Computed values

formula, space group, system, method, remark, result
pyrochlore manganese pyroantimonate, -, "neutral missing O atom (VO) (4-fold site), periodic cell with 44 atoms", PBEsol, not the ground state, average outward movement of the atoms coordinating the defect site 0.312 Å; maximum displacement of a host atom from its unrelaxed position 0.326 Å
InGa6P5As2, R3m, "neutral missing P atom (VP) (site 5 of 5), 42-atom supercell, referenced to the pure elements", MACE-MPA-0+D3(BJ) (machine-learned potential), -, E_f 2.87 eV
rock-salt LuS, Fm-3m, -, PBEsol, -, "near-Fermi-level density of states (DOS, window half-width ≈ 0.4 eV) 0.388 states/eV per atom"
Rh6CoPt2, -, "(100) slab, ~11 Å thick, indexed on the ordered crystal's axes, outermost Rh replaced by Ru", HISS, doubtful, work function 4.15 eV
Mg6In2N, Fm-3m, -, HISS, -, "near-Fermi-level density of states (DOS, window half-width ≈ 0.4 eV) 0.350 states/eV per atom"
Co3Cu, P-6m2, -, PET-OMat-S (machine-learned potential), -, shear modulus (VRH average) 76.86 GPa; Hill-averaged Young's modulus 200.0 GPa; elastic stiffness constant C11 291.8 GPa; elastic stiffness constant C12 134.4 GPa; elastic stiffness constant C13 85.77 GPa; elastic stiffness constant C33 311.4 GPa
NaAgF6, R-3, "Na-site K (KNa), substituted fraction x = 1/4", MS2, doubtful: it includes the strain energy of another functional's geometry, ΔE_sub -0.26 eV
kaliochalcite (KH3Cu2S2O10), -, "Cu-site Au (AuCu), substituted fraction x = 1/4", WC, "doubtful: a missing or small moment may come from starting with too little spin, or none", total spin magnetic moment of the cell 2 μ_B
Ti6CN5, P-3m1, -, GAM, -, "near-Fermi-level density of states (DOS, window half-width ≈ 0.4 eV) 0.396 states/eV per atom"
hexagonal close-packed titanium(10-11) surface, -, 19.8 Å thick layer, r²SCAN, -, "near-Fermi-level density of states (DOS, window half-width ≈ 0.2 eV) 1.233 states/eV per atom"
Li4Mg2Sn2SeS7, P1, -, r²SCAN, -, mean interatomic distance between selenium and its 4 nearest neighbouring atoms 2.558 Å
TiMnPd6Zn8, I4/mmm, -, PBEsol, doubtful, enthalpy of formation -0.42 eV/atom